Calculated properties

* Ru2Be3 (P4/mbm, #127): r²SCAN enthalpy of formation -0.42 eV/atom
* C12H9Cl3N2Sn (P-1, #2): r²SCAN+rVV10 enthalpy of formation -0.10 eV/atom
* Mg3InBi (Cmcm, #63): r²SCAN+rVV10 enthalpy of formation -0.14 eV/atom
* holmium cobaltite (Pnma, #62): r²SCAN+U enthalpy of formation -2.64 eV/atom
* FePd6Pt5 (Immm, #71): r²SCAN enthalpy of formation -0.10 eV/atom
* Dy11In6Si4 (I4/mmm): r²SCAN enthalpy of formation -0.74 eV/atom
* LiSrCuO2 (P2/c, #13): r²SCAN enthalpy of formation -1.89 eV/atom
* Ta2NbIr3 (Imma, #74): r²SCAN enthalpy of formation -0.64 eV/atom
* Hf4Ag3Au (P4mm): r²SCAN enthalpy of formation -0.23 eV/atom
* Fr2PtSb (Amm2, #38): r²SCAN+rVV10 enthalpy of formation -0.43 eV/atom
* Sc5CoRh4 (P4/mmm, #123): r²SCAN enthalpy of formation -0.92 eV/atom
* C8H12BGaIN4S2 (C2/m, #12): r²SCAN+rVV10 enthalpy of formation -0.16 eV/atom
* Ce3Nd4PmN8 (R-3m, #166): r²SCAN enthalpy of formation -1.66 eV/atom
* Ca3ZnO (Pm-3m, #221): r²SCAN enthalpy of formation -1.33 eV/atom
* Eu2V2O7 (C2/m, #12): r²SCAN enthalpy of formation -3.03 eV/atom
* C13H9N3O4Se (P-1, #2): r²SCAN+rVV10 enthalpy of formation -0.12 eV/atom
* CaMg6In6 (Immm, #71): r²SCAN enthalpy of formation -0.20 eV/atom
* Rb3Tl3BaI8 (R-3m): r²SCAN+rVV10 enthalpy of formation -1.35 eV/atom
* XeTe4O4F20 (P-1): r²SCAN+rVV10 enthalpy of formation -1.77 eV/atom
* LaNi2Al2 (P4/nmm, #129): r²SCAN enthalpy of formation -0.52 eV/atom
* SrNi2Ir (R3m, #160): r²SCAN enthalpy of formation -0.13 eV/atom
* Ta12Cr (R-3m, #166): r²SCAN enthalpy of formation 0.09 eV/atom
* SnTaNbO6 (P-31c): r²SCAN enthalpy of formation -2.57 eV/atom
* Ta3V2Ge3 (P63/mcm): r²SCAN enthalpy of formation -0.43 eV/atom